Simulation summary

According to PBEsol on HSE06 geometries, a substitutional Au impurity (AuGe) in Ge (germanium) (at the measured lattice, charge 0, spin 1/2, about Cs symmetry, nucleus: Ge with 4 Ge at 2.45 to 2.49 Å, 4.55 Å from the atom with the most spin, mean of 2 alike) (remark: sensitive to the k-mesh; rough, as it's sensitive to the k-mesh; the isotropic part lacks core polarization) has an isotropic ⁷³Ge hyperfine constant of -3.87 MHz and a b(⁷³Ge) (hyperfine tensor with A∥ = a + 2b) of -0.90 MHz.
At the DFT-HSE06 level, Al on Ge's site next to a vacancy of O in rutile GeO2 in P42/mnm (charge 0, spin 1/2, about C2v symmetry, nucleus: Ge with 6 O at 1.86 to 1.93 Å, 3.41 Å from the atom with the most spin) (remark: this charge is never the stable one; the isotropic part lacks core polarization) shows an isotropic ⁷³Ge hyperfine constant of -37.0 MHz and a b(⁷³Ge) (hyperfine tensor with A∥ = a + 2b) of -1.51 MHz.